DFT results

Formula & Space group & Method & Result \\
\hline
Mg$_{4}$SnSe$_{6}$ & Cc, monoclinic & r2SCAN+rVV10 & mean Bader charge on magnesium atoms 1.66 e; mean Bader charge on tin atoms 1.24 e; mean Bader charge on selenium atoms -1.31 e \\
HgCdZnF$_{6}$ & P$\bar{3}$1c, trigonal & r2SCAN & mean Bader charge on mercury atoms 1.34 e; mean Bader charge on cadmium atoms 1.54 e; mean Bader charge on zinc atoms 1.52 e; mean Bader charge on fluorine atoms -0.73 e \\
Li2InI3 & C2/m & r2SCAN+rVV10 & mean Bader charge on lithium atoms 0.89 e; mean Bader charge on indium atoms 0.64 e; mean Bader charge on iodine atoms -0.81 e \\
Rb$_{2}$CdGeI$_{6}$ & R$\bar{3}$, rhombohedral & r2SCAN+rVV10 & mean Bader charge on rubidium atoms 0.85 e; mean Bader charge on cadmium atoms 0.89 e; mean Bader charge on germanium atoms 0.78 e; mean Bader charge on iodine atoms -0.56 e \\
RbSmHgTe$_{3}$ & Cmcm, orthorhombic & r2SCAN+rVV10 & mean Bader charge on rubidium atoms 0.80 e; mean Bader charge on samarium atoms 1.78 e; mean Bader charge on mercury atoms 0.00 e; mean Bader charge on tellurium atoms -0.86 e \\
Pb$_{4}$TiO$_{6}$ & Cc, monoclinic & r2SCAN & mean Bader charge on lead atoms 1.31 e; mean Bader charge on titanium atoms 2.18 e; mean Bader charge on oxygen atoms -1.24 e \\
C$_{11}$H$_{15}$N$_{3}$O$_{5}$ & P2$_{1}$, monoclinic & r2SCAN+rVV10 & mean Bader charge on carbon atoms 0.53 e; mean Bader charge on hydrogen atoms 0.10 e; mean Bader charge on oxygen atoms -1.15 e; mean Bader charge on nitrogen atoms -0.52 e \\
MgPdAu4 & C2/m & r2SCAN & mean Bader charge on magnesium atoms 1.65 e; mean Bader charge on palladium atoms -0.15 e; mean Bader charge on gold atoms -0.38 e \\